First-principles data

We ran MVS on monoclinic MnCd2I5Cl in Cm (+1.5% [100] uniaxial strain) and found that its net magnetization is 0.56 Bohr magnetons per atom. We ran DFT-HSE06 on BaNiAs in P-6m2 and found that its elastic modulus C13 is 30.56 GPa, its elastic modulus C33 is 116.6 GPa, its elastic modulus C44 is 29.07 GPa, its ν (Hill average) is 0.323, its speed of sound (longitudinal, polycrystalline) is 3.996 km s⁻¹ and its polycrystalline transverse sound velocity is 2.043 km s⁻¹. We ran DFT (LDA) on hexagonal AlNaPH in P63mc (P = 2.5 GPa) and found that its average volume per atom is 15.6 Å3/atom. When Zr2Ni2Sn in Cmmm is calculated with DFT-r2SCAN, the unit cell dimension a is 4.021 Å, the b lattice parameter is 13.14 Å, the lattice parameter c is 3.321 Å, the theoretical density is 7.920 g/cc, the mean nearest-neighbour distance is 2.576 Å and the minimum distance from Ni to its nearest neighbors is 2.453 Å. When monoclinic ZnHgS2 in Cm is calculated with DFT-r2SCAN, the formation enthalpy is -0.60 eV atom⁻¹. When AgSnSb in F-43m is calculated with DFT-PBEsol (remark: without LO-TO splitting), the highest optical phonon frequency at Γ is 112 cm⁻¹. When hexagonal Zn3Ag2Sc in P6/mmm (in the ScPd2Zn3 lattice) is calculated with DFT-PBEsol, the density of states within about 0.2 eV of the Fermi energy is 0.444 states/eV per atom, the direction-averaged Drude plasma frequency is 4.892 eV, the ωp (basal plane) is 4.176 eV, the Drude ħω_p (c-axis component) is 6.076 eV, the ρ0λ averaged over transport directions is 13.31 10⁻¹⁶ Ω m² and the ab-plane ρ × λ is 15.95 10⁻¹⁶ Ω m². When monoclinic Ra4S3O in C2/m is calculated with DFT-HSE06, the harmonic mean of the directional hole effective masses is 0.525 m_e and the mixing enthalpy with respect to P63/mmc RaO and P63/mmc RaS is 87.46 meV per atom. We ran rVV10 on monoclinic Sn2STe3 in Cm and found that its calculated E_gap is 0.00 eV. We ran DFT (LDA) on Ge4Te3Se in R3m and found that its formation enthalpy is -0.12 eV atom⁻¹. We ran SevenNet-l3i5 (machine-learned potential) on orthorhombic AlNi2Lu2 in Immm and found that its average volume per atom is 17.9 Å3/atom. When hexagonal AlNb4SiC2 in P-6m2 is calculated with DFT-r2SCAN, the density of states within about 0.2 eV of the Fermi energy is 0.324 states/eV per atom. We ran HISS+SOC on CaCd2ZnO4 in Imma and found that its calculated E_gap is 2.87 eV. When Hf3ZrSe8 in P-3m1 is calculated with rVV10, the lowest q = 0 optical phonon frequency ν_opt (minus sign if imaginary) is 15.06 cm⁻¹. When tetragonal Al4Co3Ru in P4/mmm is calculated with DFT-HSE06, the formation enthalpy is -0.55 eV atom⁻¹. We ran MS2 on tetragonal InAsO4 in I41/amd and found that its harmonic mean of the directional hole effective masses is 3.037 m_e. When Pb2Cd2S3Se in R-3m is calculated with PET-OMAD-S (machine-learned potential), the average volume per atom is 23.1 Å3/atom. We ran PBEsol+D3 on CsRb2Au3Sb2 in R-3m (remark: doubtful) and found that its average electron effective mass is 0.34 m_e. When trigonal NbLiO3 (+1% isotropic strain within the (11-20) plane) is calculated with PET-OMat-S (machine-learned potential), the strain energy Es is 1.346 meV per atom and the mean in-plane stress σ∥ (positive = tensile) is 1.971 GPa. When tetragonal Sc2SeI4 in I4/mmm is calculated with optB88-vdW, the lowest q = 0 optical phonon frequency ν_opt (minus sign if imaginary) is -93.46 cm⁻¹. We ran Stillinger-Weber (force field) on monoclinic ZnCd5S4Se2 in Cm and found that its bulk elastic modulus is 62 GPa. We ran PET-MAD-S 1.6+D3(BJ) (machine-learned potential) on cubic Na8SeS3 in Pm-3m and found that its mean phonon thermal conductivity κph at a temperature of 300 K is 5.295 W/m-K and its lattice thermal conductivity (κxx + κyy + κzz)/3 at 300 K with one isotope per element is 5.336 W/m-K. We ran DFT-HSE06 on cubic Al4Cr in Im-3m and found that its formation enthalpy is 0.14 eV atom⁻¹. Measurements on Al4Cr (ε) find a formation enthalpy of -85.9 kJ/mol. When monoclinic Sn2Pb2Se2TeS in Cm is calculated with DFT-HSE06, the minimum distance from Te to its nearest neighbors is 3.036 Å and the longest Te–neighbour distance in the first coordination sphere is 3.322 Å. When rhombohedral WLu3Y3O12 in R3 is calculated with PET-OMAD-S (machine-learned potential), the bulk elastic modulus is 135 GPa. We ran r²SCAN+D3(BJ) on ZrS2 in R-3m (+1% biaxial strain in the (0001) plane, other dimensions held) and found that its mean nearest-neighbour distance is 2.572 Å, its minimum distance from S to its nearest neighbors is 2.571 Å and its longest S–neighbour distance in the first coordination sphere is 2.572 Å. When tetragonal Rb4Sr4AsPBi2 in I4mm is calculated with HSEsol, the average electron effective mass is 0.20 m_e. We ran HSE12 on CuKCs2F6 double perovskite (-2.4% isotropic strain within the (111) plane) and found that its net magnetization is 0.20 Bohr magnetons per atom. When Y2PtAg in Amm2 is calculated with DFT-PBEsol, the density of states within about 0.2 eV of the Fermi energy is 0.627 states/eV per atom, the ⟨vF⟩ is 4.281 10⁵ m/s, the Hill-averaged shear modulus GH is 28.02 GPa, the Hill-averaged Young's modulus is 76.30 GPa, the direction-averaged Drude plasma frequency is 3.991 eV and the ρ0λ averaged over transport directions is 15.99 10⁻¹⁶ Ω m². When TaNbCS2 in C2/m is calculated with BEEF-vdW, the average volume per atom is 17.0 Å3/atom. When orthorhombic SBr in Aea2 is calculated with HSE06+D3, the calculated E_gap is 3.46 eV. When tetragonal InMnV in I4mm is calculated with MACE-MPA-0 (machine-learned potential), the Hill-averaged shear modulus GH is 52.41 GPa, the Hill-averaged Young's modulus is 135.0 GPa, the elastic modulus C11 is 173.1 GPa, the elastic modulus C12 is 76.75 GPa, the elastic modulus C13 is 84.47 GPa and the elastic modulus C33 is 127.5 GPa.